Calculated properties

Al on Si's site next to Te on Si's site in diamond cubic Si (Fd-3m) (charge 0, spin 1/2, about C3v symmetry, nucleus: Si with 3 Si at 2.34 Å and 1 Te at 2.62 Å, with the most spin, mean of 3 alike) was studied in DD-PBE0 on HSE06 geometries (remark: the cell is far too small for this state; the isotropic part lacks core polarization), where its isotropic ²⁹Si hyperfine parameter A_iso equals -9.11 MHz and its silicon-29 dipolar hyperfine coupling constant (A∥ − A_iso)/2 equals -8.30 MHz.
The point defect Ag(Si) in 4H-SiC (4H polytype, charge -1, spin 1, on the hexagonal site of Si, about C3v symmetry, nucleus: Si with 4 C at 1.81 to 1.90 Å, 3.31 Å from the atom with the most spin, mean of 3 alike) was studied in PBEsol on HSE06 geometries (remark: the isotropic part lacks core polarization), where its isotropic ²⁹Si hyperfine parameter A_iso equals -4.47 MHz and its silicon-29 dipolar hyperfine coupling constant (A∥ − A_iso)/2 equals -0.53 MHz.